| compound | space group | theory | result |
|---|---|---|---|
| AlSiS3 | R-3 | r2SCAN+rVV10 | exfoliation energy 18.1 meV/Å² |
| lithium bismuth telluride (Li2Bi4Te) | R-3m | r2SCAN+D4 | exfoliation energy 22.8 meV/Å²; exfoliation energy without the dispersion term 12.9 meV/Å² |